Calculated properties

- YScSb (P4/nmm, tetragonal): HSE06 softest optical mode frequency at q = 0 (negative if unstable) 86.94 cm⁻¹
- W4Nb3Mo (Cm, monoclinic), under biaxial strain of -0.75% in the (001) plane: r2SCAN softest optical mode frequency at q = 0 (negative if unstable) 147.0 cm⁻¹